Simulation summary

An O atom (bonded to 1 In, 1 Ga and 2 Zn; to 1 In, 1 Ga and 1 Zn without the defect; 3.05 Å from the defect) at an O vacancy (charge +2; the missing O was bonded to 2 In and 1 Ga; nearest metals Ga at 2.0 Å, In at 2.4 Å, Zn at 2.8 Å, Ga at 2.8 Å and In at 2.8 Å) in low-density amorphous InGaZnO<sub>4</sub> (4.75 g/cm³) was studied in LAK on r2SCAN geometries (remark: such values missed their lab check; a learned potential made the glass; includes a lasting rearrangement of the glass), where its quadrupole coupling C_Q of ¹⁷O equals -2.44 MHz.